DFT results

elementary step CH$_{2}$CHCHCH$_{2}$O* + * → CH$_{2}$CHCHCH$_{2}$* + O* on Ru(10-11); harmonic transition-state theory on rev-vdW-DF2 (remark: this method missed its lab check on barriers); log10 of the forward rate constant in s⁻¹ (200 °C): 6.2; log10 of the forward rate constant in s⁻¹ (300 °C): 7.6; log10 of the forward rate constant in s⁻¹ (400 °C): 8.5; log10 of the backward rate constant in s⁻¹ (300 °C, per site at unit coverages): -0.8
elementary step CH$_{2}$CCCHCHC* + * → CHCCCHCHC* + H* on Ir(211); harmonic transition-state theory on optB88-vdW//rev-vdW-DF2 (remark: the same calculation in rev-vdW-DF2 missed its lab check on barriers); log10 of the forward rate constant in s⁻¹ (200 °C): 7.2; log10 of the forward rate constant in s⁻¹ (300 °C): 8.4; log10 of the forward rate constant in s⁻¹ (400 °C): 9.2; log10 of the backward rate constant in s⁻¹ (300 °C, per site at unit coverages): 4.2
elementary step CH$_{2}$C(O)O* + * → CHC(O)O* + H* on Rh(211); harmonic transition-state theory on RPBE//rev-vdW-DF2; log10 of the forward rate constant in s⁻¹ (200 °C): 4.9; log10 of the forward rate constant in s⁻¹ (300 °C): 6.3; log10 of the forward rate constant in s⁻¹ (400 °C): 7.4; log10 of the backward rate constant in s⁻¹ (300 °C, per site at unit coverages): 6.8
reaction AlBrI(a) → AlI(a) + Br(a) on Al-terminated γ-TiAl(110); harmonic transition-state theory on rev-vdW-DF2 (remark: this method missed its lab check on barriers); log10 of the forward rate constant in s⁻¹ (200 °C): 9.3; log10 of the forward rate constant in s⁻¹ (300 °C): 9.8; log10 of the forward rate constant in s⁻¹ (400 °C): 10.2; log10 of the backward rate constant in s⁻¹ (300 °C, per site at unit coverages): 11.5
reaction SiCH3* → CH3* + Si* on Si-terminated tetragonal MoSi2(112); harmonic transition-state theory on rev-vdW-DF2 (remark: this method missed its lab check on barriers; the surface itself rearranges); log10 of the forward rate constant in s⁻¹ (200 °C): 2.2; log10 of the forward rate constant in s⁻¹ (300 °C): 4.1; log10 of the forward rate constant in s⁻¹ (400 °C): 5.4
SiCH3(ads) → CH3(ads) + Si(ads) on Mo(110) at a C precoverage of 12.5 nm⁻², 1.12 nm² cell; harmonic transition-state theory on rev-vdW-DF2 (remark: this method missed its lab check on clean surfaces' barriers; the surface itself rearranges; the layer rearranges into a lower form than its reference; the layer has a lower arrangement that the search missed; the barrier may be too high, as the path starts above the reactants' lowest state; counts from the reactant's rearranged layer; the top may be too high, as its layer is in a higher form than the reactant's; may include a further rebuilding of the surface; the barrier may be too low, as DFT didn't follow the whole path); log10 of the forward rate constant in s⁻¹ (200 °C): -4.5; log10 of the forward rate constant in s⁻¹ (300 °C): -1.5; log10 of the forward rate constant in s⁻¹ (400 °C): 0.6
the reaction cyclo[C(CH3)(SiCl3)CHCHCHCH]* → (MeCp)* + SiCl3* on Si-terminated PtSi(011) (axes b < a < c); harmonic transition-state theory on RPBE//rev-vdW-DF2 (remark: further bonds break past the saddle); log10 of the forward rate constant in s⁻¹ (200 °C): -5.1; log10 of the forward rate constant in s⁻¹ (300 °C): -1.7; log10 of the forward rate constant in s⁻¹ (400 °C): 0.7; log10 of the backward rate constant in s⁻¹ (300 °C, per site at unit coverages): -9.8; log10 of the reaction probability per collision from the gas (300 °C): -18.3
*CCHCHC + *O → *CCHCC + *OH on Co(0001); harmonic transition-state theory on r²SCAN+rVV10//rev-vdW-DF2 (remark: the same calculation in rev-vdW-DF2 missed its lab check on barriers; its magnetic state may differ from rev-vdW-DF2's); log10 of the forward rate constant in s⁻¹ (200 °C, per site at unit coverages): -2.3; log10 of the forward rate constant in s⁻¹ (300 °C, per site at unit coverages): 0.4; log10 of the forward rate constant in s⁻¹ (400 °C, per site at unit coverages): 2.4; log10 of the backward rate constant in s⁻¹ (300 °C, per site at unit coverages): 0.6